Calculated properties

compound	symmetry	theory	volume [Å³/atom]
FePd$_5$Ag$_2$	I4/mmm, no. 139	DFT-r2SCAN	15
Y$_6$CSe$_5$	C2/m, no. 12	DFT-r2SCAN	23
TlPt(PO$_4$)$_2$	R-3, no. 148	DFT-r2SCAN	13
LaNi$_4$Zn	F-43m, no. 216	DFT-r2SCAN	14
Pd8Pt2Ga	C2/m	DFT-r2SCAN	15
PbCrF$_5$	C2/c, no. 15	r²SCAN+U	15
monoclinic Cs2CeAg2Te4	C2/m	r²SCAN+rVV10	35
BaIrIn5	P4/mmm	DFT-r2SCAN	26
Ti$_3$Nb$_3$Sb$_2$	R32, no. 155	DFT-r2SCAN	18
Ti$_4$TaGe$_3$	I4/mcm, no. 140	DFT-r2SCAN	16
Cs$_2$AsOF$_5$	I4mm, no. 107	DFT-r2SCAN	20
Na$_2$PbOsO$_6$	C2/m, no. 12	DFT-r2SCAN	14
Mn$_2$PtTe$_6$	P-31m, no. 162	r²SCAN+rVV10	26
Cs5TlPb8	R-3m	DFT-r2SCAN	45
Ta$_6$CrRu$_5$	Cmmm, no. 65	DFT-r2SCAN	16
Mg$_3$TiAu$_{12}$	P4/mmm, no. 123	DFT-r2SCAN	17